| crystal | symmetry | theory | result | measured |
|---|---|---|---|---|
| Sr2Y3Te6 | C2/m | r²SCAN+rVV10 | plasma frequency 2.51 eV; rms Fermi velocity 5.36 ×10⁵ m/s; resistivity times mean free path 42.9 ×10⁻¹⁶ Ω m²; lowest plasma frequency 2.19 eV; highest plasma frequency 2.68 eV; resistivity times mean free path along best axis 38.7 ×10⁻¹⁶ Ω m² | - |
| KCuAl2Cl8 | R-3 | r²SCAN + spin-orbit coupling | r2SCAN gap with the coupling 2.96 eV | - |
| orthorhombic intermetallic YPdAg | No. 63 | r²SCAN | reflectance (450 nm) 34 %; reflectance (550 nm) 51 %; reflectance (633 nm) 61 %; reflectance (650 nm) 62 % | - |
| tetragonal barium platinum indium germanide Ba₂Pt₄In₃Ge | No. 115 | r²SCAN | permittivity at 633 nm (ε1) -10; permittivity at 633 nm (ε2) 15 | - |
| rhombohedral CaNi₂TeO₆ | No. 146 | r²SCAN+U | elastic constant (C15) 12.3 GPa | - |
| monoclinic WTeO₆ | No. 14 | r²SCAN | mean Bader basin volume (W) 8.5 Å³; mean Bader basin volume (Te) 8.0 Å³; mean Bader basin volume (O) 13.7 Å³ | - |
| triclinic C₁₈H₁₂FNO₃ | No. 2 | r²SCAN+rVV10 | theoretical least direct gap 1.18 eV | - |
| tetragonal strontium copper germanide SrCuGe | No. 109 | r²SCAN | states at the Fermi level 0.42 per eV per atom | - |
| orthorhombic lithium zinc hydride Li₂ZnH₄ | No. 62 | r²SCAN | mean Bader charge (Li) 0.89 e; mean Bader charge (Zn) 0.67 e; mean Bader charge (H) -0.61 e | - |
| orthorhombic intermetallic Ni₅PdGa₂ | No. 55 | r²SCAN | plasma frequency 3.92 eV; rms Fermi velocity 3.62 ×10⁵ m/s; resistivity times mean free path 13.5 ×10⁻¹⁶ Ω m²; lowest plasma frequency 3.79 eV; highest plasma frequency 4.13 eV; resistivity times mean free path along best axis 12.0 ×10⁻¹⁶ Ω m² | - |
| Ra6EuCl2F12 | P-6 | r²SCAN | energy of formation -3.91 eV per atom | - |
| Rb2CuMnSe4 | Fddd | r²SCAN+rVV10 | magnetisation 0.10 T | - |
| hexagonal erbium ruthenium phosphide Er₅Ru₁₉P₁₂ | No. 189 | r²SCAN | nearest neighbours (Ru–P) 2.26 Å; nearest neighbours (Er–P) 2.95 Å; nearest neighbours (Er–Ru) 3.01 Å | - |
| ScBr3 | C2/m | r²SCAN+rVV10 shifted to the HSE06 gap | refractive index at 589 nm (perpendicular to the ab plane) 2.02; refractive index at 589 nm (along a) 2.07; refractive index at 589 nm (along b) 2.07 | - |
| tetragonal intermetallic FrRb₂Au₃ | No. 123 | r²SCAN | electron mass (in the ab plane) 0.23 m_e; electron mass (along c) 0.33 m_e | - |
| InNb4S8 | P63/mmc | r²SCAN | mean Bader basin volume (In) 15.8 Å³; mean Bader basin volume (Nb) 13.2 Å³; mean Bader basin volume (S) 23.7 Å³ | - |
| KLuTe2 | P63/mmc | HSE06 | theoretical band gap 2.01 eV | - |
| MgNb4VO12 | P1 | r²SCAN+U | energy above hull 70 meV/atom; density 4.80 g/cm³ | - |
| rhombohedral barium copper gold silicide Ba₂CuAu₆Si | No. 166 | r²SCAN | reflectance (450 nm) 50 %; reflectance (550 nm) 47 %; reflectance (633 nm) 54 %; reflectance (650 nm) 55 % | - |
| hexagonal intermetallic LaYNi₄Ga₂ | No. 187 | r²SCAN | elastic constant (C11) 189 GPa; elastic constant (C12) 83.0 GPa; elastic constant (C13) 55.7 GPa; elastic constant (C33) 117 GPa; elastic constant (C44) 22.4 GPa | - |
| trigonal lithium gallium uranium chloride LiGaUCl₆ | No. 163 | r²SCAN+U shifted to the HSE06 gap | refractive index at long wavelengths 1.82; electronic permittivity 3.32; refractive index at 589 nm 1.87; birefringence at long wavelengths 0.005; birefringence at 589 nm 0.005; Abbe number 21 | - |
| Sc2Ni3Si5 | Ibam | r²SCAN | energy of formation -0.73 eV per atom | - |
| Na2ZnSi2O6 | C2/c | r²SCAN | bulk over shear modulus 2.27; longitudinal sound speed 6.34 km/s; transverse sound speed 3.34 km/s; mean sound speed 3.73 km/s; Debye temperature 471 K; minimum lattice thermal conductivity 1.3 W/(m K) | - |
| trigonal iridium aluminum silicide Ir₂Al₂Si | No. 164 | HSE06 | theoretical band gap 0.00 eV | - |
| Nb2PdTe6 | C2/m | r²SCAN+rVV10 | energy of formation -0.47 eV per atom | - |
| monoclinic C₁₃H₁₉NO₄S | No. 4 | r²SCAN+rVV10 | electron mass (along a) 15 m_e; electron mass (along b) 18 m_e | - |
| triclinic C₈H₉NO₃ | No. 2 | r²SCAN+rVV10 | elastic constant (C45) 3.1 GPa; elastic constant (C46) 0.4 GPa; elastic constant (C56) -1.9 GPa | - |
| hexagonal BaGaAsO | No. 186 | r²SCAN shifted to the HSE06 gap | refractive index at long wavelengths 2.70; electronic permittivity 7.31; refractive index at 589 nm 2.94; birefringence at long wavelengths 0.623; birefringence at 589 nm 0.816; onset of direct absorption at 1 per μm 1.74 eV | - |
| rhombohedral silver manganese indium sulfide AgMnIn₄S₈ | No. 160 | r²SCAN | volume 22.2 Å³ per atom | - |
| monoclinic intermetallic Co₂Ni₃Pt₂ | No. 12 | r²SCAN | site moments (Co) 2.10 μB; site moments (Pt) 0.37 μB | - |
| cubic intermetallic VIrZn₂ | No. 216 | r²SCAN | mean Bader basin volume (V) 9.8 Å³; mean Bader basin volume (Ir) 21.1 Å³; mean Bader basin volume (Zn) 11.6 Å³ | - |
| 57R-carborundum | - | r²SCAN shifted to the HSE06 gap | refractive index at 589 nm (across c) 2.56; refractive index at 589 nm (along c) 2.60 | SiC (phase not stated): refractive index 2.68 (at 496 nm, in the basal plane), refractive index 2.697 (single crystal, at 589 nm, along c, 298 K) |